Calculated properties

r2SCAN run on Pt2GaO6 (P42/mnm) finished: shear modulus = 98 GPa, Young's modulus = 259 GPa